Computed values

Formula  System  Functional  Remark  Result
CH4 on Mo(321)  -  rev-vdW-DF2  -  change in zero-point energy upon adsorption 0.02 eV; sum of net atomic Bader charges over the adsorbate -0.03 e; ΔΦ_ads at an area of 1.11 nm² per adsorbate -0.39 eV; maximum harmonic vibrational wavenumber of the adsorbate 3062 1/cm
gaseous RuF2(CO)2  name: dicarbonyldifluororuthenium  r2SCAN-D4//ωB97X-D3(BJ)  a ground state's spin is unsure  singlet–triplet splitting ΔEST (triplet minus singlet, no ZPE) 0.61 eV
amorphous InGaO_x (In/Ga = 2/1)  O atom (bonded to 2 In and 2 Ga; 2.91 Å from the defect) at interstitial H (charge +1; as a hydroxyl; nearest metals Ga at 2.5 Å, Ga at 2.6 Å, Ga at 2.6 Å, In at 2.8 Å and In at 2.9 Å)  DFT (r2SCAN)  such values missed their lab check; a learned potential made the glass  ¹⁷O QCC (C_Q) -2.33 MHz; quadrupolar asymmetry parameter ηQ 0.34
amorphous In-Ga-Zn-O (In:Ga:Zn = 3:1:2)  O atom (bonded to 3 In at 2.04 to 2.13 Å), defect-free, quenched sample 6  DFT (r2SCAN)  such values missed their lab check; a learned potential made the glass  ¹⁷O QCC (C_Q) 6.08 MHz; quadrupolar asymmetry parameter ηQ 0.38